HSE06 on r²SCAN geometries predicts that an In atom (bonded to 6 O at 2.04 to 2.61 Å) in low-density a-InGaZnO4 model with ρ = 5.53 g·cm⁻³ (defect-free, melt-quenched sample 7) (remark: such values missed their lab check, which had only other elements; a learned potential made the glass) has a quadrupole coupling C_Q of ¹¹⁵In of 193 MHz.